Calculated properties

Crystal; Space group; Case; Method; Remark; Result
single W interstitial in borosilicate glass containing four B per 15 Si atoms; -; ensemble mean over amorphous models, lowest-energy site in each; HSE06 on r2SCAN geometries; "not checked against measurements; the glass is a bond-switching model"; "transition level above valence band (+3/+2) 1.16 eV; transition level above valence band (+2/+1) 2.79 eV; transition level above valence band (+1/0) 3.54 eV"
solid Cr(C8H13O3)3 (C8H13O3 has SMILES CC([O-])=CC(=O)OC(C)(C)C); -; molecular crystal, space group P21/c, 4 formula units per primitive cell, hypothetical packing copied from the Fe analogue; r2SCAN+rVV10//rev-vdW-DF2; the same calculation in rev-vdW-DF2 missed its lab check on differences between like compounds; "static sublimation energy (no vibrations) 169.5 kJ/mol; sublimation enthalpy at 298 K (estimated as the static energy minus 2RT) 164.6 kJ/mol"
reaction Al(Me-amd)(C2H5)* → Al(Me-amd)* + C2H5* on Al/Cu-terminated η2-CuAl(001) (axes b < c < a); -; Me-amd: N,N'-dimethylacetamidinate; rev-vdW-DF2; this method puts whole depositions too far uphill; reaction energy (each species adsorbed separately) 0.64 eV
diniobium nitride (Nb2N); No. 162; one C atom captured by the N monovacancy, energetically most favorable N site; r2SCAN+rVV10 on rescaled r2SCAN geometries; "not checked against measurements; the lowest interstitial has a host atom off its site, which may take a high barrier to reach; in the undisturbed crystal it would dissolve less, bind to vacancies more strongly and perhaps move faster"; "log10 of the vacancies per host atom needed to trap half of the C (100 °C) -27.0; log10 of the vacancies per host atom needed to trap half of the C (400 °C) -14.8; log10 of the vacancies per host atom needed to trap half of the C (800 °C) -9.2"
Ni on the W site at the (114)[1-10] symmetric tilt grain boundary in C11b WSi2; -; solute coverage of one atom per 0.82 nm²; r2SCAN; not checked against measurements; "Rice-Wang change in the work of separation per solute atom (negative if embrittling) (solute at its most stable site on either fracture surface) -0.60 eV; change in the work of separation per area (solute at its most stable site on either fracture surface) -0.12 J/m²; free-surface segregation energy from a substitutional site in bulk WSi2 (negative if bound) (solute at its most stable site on either fracture surface) -2.55 eV"
transition state of the gas-phase reaction Hf(CH3O)(MeCp)2(CH3) + SiH3NHSiH3 → Hf(N(SiH3)2)(CH3O)(MeCp)2 + CH4; -; "singlet path; second reactant: a molecular model of an imide bridge; surface modeled: silicon nitride"; ωB97X-D3(BJ); -; "magnitude of the imaginary frequency 1067 cm-1; Hf-H Mayer bond order (additional bond between the two reactants) 0.18; total Hirshfeld charge on the first reactant's atoms 0.13 e"
third transition state for cleavage of the Si–O bond in the SiO2 cluster model Si(OH)2F-OSiH3 by HF2⁻ in aqueous solution; -; "6 further explicit waters, etchant at 1 mol/L, associative path; at this point: Si-O breaks"; B3LYP-D4/C-PCM; -; "Si-O distance (bond to the leaving group) 2.215 Å; magnitude of the imaginary frequency 150 cm-1"
hafnium silicate (HfSiO4); No. 141; pair made of Hf-site Y and a H interstitial defect, charge +1, spin 1/2, about C1 symmetry, nucleus: O with 1 Si at 1.66 Å and 2 Hf at 2.20 to 2.26 Å, 2.43 Å from the atom with the most spin; DD-PBE0 on HSE06 geometries; -; "isotropic ¹⁷O hyperfine coupling a -41.2 MHz; axial ¹⁷O hyperfine coupling b (A∥ = a + 2b) -47.7 MHz; quadrupole coupling eQVzz/h of ¹⁷O 3.81 MHz; net spin on the atom (in its Voronoi cell) 0.286 electrons"
hydroxyl-covered monoclinic HfO2(-111) with OH densities of 2.3 nm⁻² (terminal) and 2.3 nm⁻² (bridging); -; "C atom (bonded to 3 H and C; one of 4 alike) of intact adsorbed SiH2(NEt2)2, surface coverage 0.57 nm⁻²"; r2SCAN ΔSCF on r2SCAN+rVV10 geometries; not checked against measurements; "core-level C 1s binding-energy shift (relative to C bonded to 3 H and C in gaseous SiH2(NEt2)2) -0.72 eV; initial-state part of the C 1s shift (relative to C bonded to 3 H and C in gaseous SiH2(NEt2)2) 0.32 eV; final-state (screening) part of the C 1s shift (relative to C bonded to 3 H and C in gaseous SiH2(NEt2)2) -1.04 eV"
zinc-blende gallium phosphide; No. 216; P-site Sn, defect charge of -1; HSE06 (partly with r2SCAN force constants) + T-matrix; "not checked against measurements; the defect's scattering is probably a little low; a charged defect's resonance can depend on the cell's size"; lowest resonant phonon-scattering frequency (sharp or broad, from the scattering phase shifts) 2.3 THz
silicon (Si); No. 227; Pb_Si at the 60° perfect dislocation, Burgers vector 1/2⟨110⟩, line along ⟨110⟩, glide plane (111), core structure: glide set, with a 5/7 ring and its core atoms paired along the line, one defect per 15.4 Å of line; HSE06 on r2SCAN geometries; the same calculation in r2SCAN missed its lab check; "binding energy to the dislocation (positive if they attract, Fermi level 0.23 eV above the valence band) 1.00 eV; binding energy to the dislocation (positive if they attract, Fermi level 0.73 eV above the valence band) 1.00 eV"
bare GaAs(110); -; "Cl atom (bonded to B; Cl-B 1.90 Å; one of 2 alike) of intact adsorbed BCl3, coverage 0.74 per nm²"; PBEsol ΔSCF on r2SCAN+rVV10 geometries; its lab check passed, but had no case like this; core-level Cl 2p3/2 binding energy (from the vacuum level of the adsorbate-free surface, calibrated to one measured line) 204.25 eV
α-cristobalite SiO2(101) with 4.9 single silanols per nm²; -; "band of the O-H stretch of hydrogen-bonded OH bonded to Si (the lower in wavenumber of 2 such; one mode per cell) at the reacting site after the step O-Ru(C5H5)(CO)2* + H2O → O-Ru(OH)(CO)2* + CpH (earlier: RuCpEt(CO)2 binds at O-H and loses Et as C2H6), 1.6 nm² cell"; PBEsol; "such values missed their lab check in r2SCAN+rVV10; the product may have lower forms"; harmonic wavenumber 2526 cm-1
Re_5 on clean RuAl(110); -; no reaction with the surface; RPBE; the same calculation in r2SCAN+rVV10 missed its lab check; energy of the heaped or upright form less the flat-lying form 0.04 eV
indium gallium zinc oxide (ZnInGaO4); No. 160; O-site S, ordered model, O site with 1 Ga and 3 Zn nearest neighbors, neutral defect density 1e20 cm⁻³; HSE06 (partly with r2SCAN force constants) + T-matrix and Boltzmann transport; "the same calculation in r2SCAN missed its lab check; the real, disordered material conducts heat much less well"; "mean phonon-defect scattering rate (0.5 THz) 0.0042 ns⁻¹; mean phonon-defect scattering rate (1.5 THz) 0.85 ns⁻¹"
Co(CO)3(NO)_ad → Co(CO)2(NO)_ad + CO_ad on Co-precovered CoSi2(111) (Si-term., 5.4 Co_ad/nm²); -; surface cell area 1.12 nm²; rev-vdW-DF2; "this method missed its lab check on clean surfaces' barriers; no saddle was found on the path"; energy of the proposed path's top relative to the gas-phase reactant -2.74 eV
LaF3(0001); -; reaction La* + 3 F* + 3 iPrOH(g) → La vacancy + La(OiPr)3(g) + 3 HF(g) at a top La atom (originally bonded to 9 F), 1.33 nm² cell; RPBE//r2SCAN+rVV10; r2SCAN+rVV10 missed its lab check on which materials etch; overall reaction energy per atom removed 5.18 eV
Zn0.67Mg0.33O in the NaCl (B1) structure with 2.08% zirconium on the metal sites and compensating metal vacancies on 2.08% of them; -; stress-free, Zn30Mg16ZrO48 SQS supercell, one configuration; HSE06 on r2SCAN+rVV10 geometries; not checked against measurements; "highest filled level relative to the wurtzite phase's (aligned at the anions) 0.09 eV; lowest empty level relative to the wurtzite phase's (aligned at the anions) 0.58 eV"
α-alumina; No. 167; Al-site Ir, charge -3, spin 1/2, about C1 symmetry, nucleus: Al with 6 O at 1.84 to 1.97 Å, 4.44 Å from the atom with the most spin; PBEsol on HSE06 geometries; "this charge is never the stable one; the isotropic part lacks core polarization"; "isotropic ²⁷Al hyperfine coupling a 29.3 MHz; axial ²⁷Al hyperfine coupling b (A∥ = a + 2b) 1.59 MHz"
gaseous GeH2Ph; -; name: dihydrido(phenyl)germanium; G0W0@ωB97X-D3(BJ)//ωB97X-D3(BJ); not checked against measurements; "binding energy of occupied level 13 (counted from the highest, with levels of like energy grouped) 16.8 eV; binding energy of occupied level 14 (counted from the highest, with levels of like energy grouped) 17.9 eV; binding energy of occupied level 15 (counted from the highest, with levels of like energy grouped) 19.7 eV; binding energy of occupied level 16 (counted from the highest, with levels of like energy grouped) 23.6 eV; binding energy of occupied level 17 (counted from the highest, with levels of like energy grouped) 26.4 eV"
clean tantalum (110) surface; -; ordered monolayer of the phosphonic acid C12H24F3O3P (R-PO(OH)2 → RPO3H* + ½ H2, R = 12,12,12-trifluorododecyl), surface density 3.26 molecules per nm², 1 in each cell; optB88-vdW on rev-vdW-DF2 geometries; "not checked against measurements; noisy by about 0.05 eV"; work function of the uncoated surface 4.98 eV
clean GaSb(110) surface; -; "etch step (*Cl)(*SbCl)GaCl2 → the surface without it + GaCl3(g) (GaCl3 leaving; once the site has reacted with 3 Cl2), 1.58 nm² surface cell"; RPBE//r2SCAN+rVV10; "not checked against measurements; it's only for a move to another site; other bonds change too"; reaction energy (to the adsorbed products, before desorption) -1.12 eV
amorphous Ga-Zn oxide (Ga:Zn = 1:2); -; "O atom (bonded to 1 Ga and 2 Zn; 3.10 Å from the defect) at an O vacancy holding two H (charge +2; as one H on metal and a hydroxyl; the missing O was bonded to 1 Ga and 3 Zn; nearest metals Zn at 1.7 Å, Zn at 2.0 Å, Zn at 2.9 Å, Ga at 3.0 Å and Zn at 3.1 Å)"; r2SCAN; "such values missed their lab check; a learned potential made the glass; includes a lasting rearrangement of the glass"; "quadrupole coupling C_Q of ¹⁷O 3.84 MHz; field-gradient asymmetry η 0.85"
one HF molecule on free-standing graphene with a four-atom hole (one C and its three neighbours); -; -; transition-state theory on RPBE-D3(0) on r2SCAN+rVV10 geometries; "not checked against measurements; assumes that the spin changes freely; rough, by a factor of ten or more; no tunnelling"; "log10 of the rate of crossing the barrier through the sheet in s⁻¹ (per opening, from the gas at 1 bar, 25 °C) -39.4; log10 of the rate of crossing the barrier through the sheet in s⁻¹ (per opening, from the gas at 1 bar, 400 °C) -14.7"